Simulation summary

1T-TiS2 in P-3m1, Ge substituting for Ti, 1 in 9 / rVV10 / substitution energy E_sub: 3.92 eV
Cs3GaP2 in P21/c, #14, Hg(Ga) (site 1 of 2), 1 in every 8 substituted / DFT-PBEsol (remark: doubtful) / substitution energy E_sub: 1.20 eV